Calculated properties

Calculations on InAlBSb3 (space group P3m1) with r2SCAN yield a ΔHf of 0.16 eV atom⁻¹.
With PBEsol, we obtain for MgCdZn3Te5 (space group R3m) an average volume per atom of 30.2 Å³/atom.